DFT results

| Compound | Case | Theory | Remark | Change in apparent activation energy relative to the clean surface, both measured from the gas phase [eV] |
|---|---|---|---|---|
| the reaction MoCp(CO)2(NO)* → MoCp(CO)2* + NO* on Mo(321) precovered with 10.8 NH per nm² | 1.67 nm² cell | rev-vdW-DF2 | this method missed its lab check on clean surfaces' barriers; the barrier may be far too high, as the path may not begin at the reactant's lowest pose; only an estimate, as no saddle converged; it binds differently on the clean surface; the clean surface's value is doubtful | 4.85 |
| the reaction SiH3N(CH3)2* → SiH2N(CH3)2* + H* on Ni/Si-terminated NiSi(111) precovered with 1.9 dmap per nm² | 1.54 nm² cell, dmap: 1-dimethylamino-2-propoxide | optB88-vdW//rev-vdW-DF2 | the same calculation in rev-vdW-DF2 missed its lab check on clean surfaces' barriers; the layer has a lower arrangement that the search missed; it binds differently on the clean surface; the clean surface's cell may differ in width; the clean surface's value is doubtful | 0.21 |